Ba4In2O [#141], substitutional bismuth on the indium site, substitution level 1/8
functional: vdW-DF3-opt2
remark: doubtful: it includes the strain energy of another functional's geometry
substitution energy: -0.83 eV

β-TaNO [P21/c], Hf substituting for Ta, 1 in 8
functional: vdW-DF3-opt2
remark: doubtful: it includes the strain energy of another functional's geometry
substitution energy: 0.02 eV

Sr2PdZn5 [P21/m], Ni substituting for Zn (3-fold site), 1 in 20
functional: optPBE-vdW
remark: doubtful: it includes the strain energy of another functional's geometry
substitution energy: 0.55 eV

Hf2V3Rh [R-3m], Zr substituting for Hf, 1 in 8
functional: r²SCAN+SOC
substitution energy: 0.13 eV

Y2Mn3FeSi4 [P-4m2], Co substituting for Fe, 1 in 4
functional: r2SCAN
remark: doubtful
substitution energy: -0.45 eV

Zn4S3Se [P63mc], As substituting for Se, 1 in 6
functional: LDA
remark: doubtful: it includes the strain energy of another functional's geometry
substitution energy: 1.93 eV

wurtz-stannite Ag2CdSiS4, substitutional mercury on the cadmium site, substitution level 1/4
functional: vdW-DF2
remark: doubtful: it includes the strain energy of another functional's geometry
substitution energy: 1.23 eV

Pt5Ni3Cu8 [C2/m], Au substituting for Pt (site 1 of 3), 1 in 15
functional: HSE06
substitution energy: 0.56 eV

WMoS3Se [#26], substitutional antimony on the sulfur site (site 3 of 3), substitution level 1/12
functional: r²SCAN-L
remark: doubtful: it includes the strain energy of another functional's geometry
substitution energy: 2.45 eV

LiSc2NbN4 [#42], substitutional carbon on the nitrogen site (next to 1 Li, 1 Nb and 4 Sc), substitution level 1/16
functional: rVV10
remark: doubtful: it includes the strain energy of another functional's geometry
substitution energy: 3.79 eV

Hg3ZnS2Se2 [Pmm2], Br substituting for Se, 1 in 8
functional: HSE06
remark: doubtful: it includes the strain energy of another functional's geometry
substitution energy: 0.41 eV

HfSn2SiO8 [#119], substitutional gallium on the silicon site, substitution level 1/4
functional: r²SCAN-L
remark: doubtful: it includes the strain energy of another functional's geometry
substitution energy: 4.99 eV

A15 Cr3Si, substitutional platinum on the silicon site, substitution level 1/8
functional: GAM
remark: doubtful: it includes the strain energy of another functional's geometry
substitution energy: 3.39 eV

Hf2Si [#140], substitutional lead on the silicon site, substitution level 1/8
functional: r2SCAN
substitution energy: 2.64 eV

FeCo2Ni [P4/mmm], Cr substituting for Fe, 1 in 8
functional: BEEF-vdW
remark: doubtful: it includes the strain energy of another functional's geometry
substitution energy: 0.65 eV

YScTa2O8 [#5], substitutional sulfur on the oxygen site (site 4 of 4), substitution level 1/16
functional: AM05
remark: doubtful: it includes the strain energy of another functional's geometry
substitution energy: 4.25 eV

BaMg2SbBi [P3m1], P substituting for Sb, 1 in 9
functional: r2SCAN
substitution energy: -0.06 eV

RuO2 [#136], substitutional bromine on the oxygen site, substitution level 1/16
functional: r2SCAN
substitution energy: 4.01 eV

Pt4SSe5Te2 [#156], substitutional iodine on the tellurium site (site 1 of 2), substitution level 1/6
functional: PET-OMat-S (machine-learned potential)
remark: doubtful: it includes the strain energy of another functional's geometry
substitution energy: 0.67 eV

Sn4BiTe5 [I4/m], S substituting for Te (next to 1 Bi and 5 Sn), 1 in 15
functional: PET-OMAD-S (machine-learned potential)
substitution energy: -0.07 eV

CaMnIn4S8 [#160], substitutional gallium on the indium site (4-fold site), substitution level 1/8
functional: HSE06
remark: not the ground state
substitution energy: 0.35 eV

Ca2LaSe3 [#164], substitutional phosphorus on the selenium site (next to 3 Ca and 3 La), substitution level 1/12
functional: r2SCAN
substitution energy: 0.74 eV

MgCd3Zn2O6 [#6], substitutional lanthanum on the magnesium site, substitution level 1/4
functional: PBEsol
substitution energy: -2.11 eV

famatinite Cu3SbS4 [#121], substitutional selenium on the antimony site, substitution level 1/4
functional: SOGGA11
remark: doubtful: it includes the strain energy of another functional's geometry
substitution energy: 1.87 eV

AlB2As3 [#119], substitutional lead on the aluminum site, substitution level 1/9
functional: HSE06
substitution energy: 3.50 eV

SrAg6Sn2 [P4/mmm], Cu substituting for Ag (14-fold site), 1 in 24
functional: GAM
remark: doubtful: it includes the strain energy of another functional's geometry
substitution energy: 0.25 eV

CsCl-type ScAu, substitutional cadmium on the scandium site, substitution level 1/16
functional: r2SCAN
substitution energy: 0.75 eV

Ca2AgGa3Al4 [C222], Hg substituting for Ga (4-fold site), 1 in 9
functional: r²SCAN+SOC
substitution energy: 0.17 eV

ordered Hg0.6Zn0.4Se [#8], substitutional silver on the mercury site (site 2 of 3), substitution level 1/9
functional: PBEsol
substitution energy: 0.62 eV

RbSnSe2S [P-1], Cl substituting for Se (5-fold site), 1 in 12
functional: PBEsol
substitution energy: -0.29 eV

La3MnGaS7 [#173], substitutional phosphorus on the sulfur site (site 1 of 3), substitution level 1/14
functional: HSE06
remark: not the ground state; doubtful: it includes the strain energy of another functional's geometry
substitution energy: 3.29 eV

TiAl2 [I41/amd], Ag substituting for Al (next to 8 Al and 4 Ti), 1 in 16
functional: LDA
remark: doubtful: it includes the strain energy of another functional's geometry
substitution energy: 0.46 eV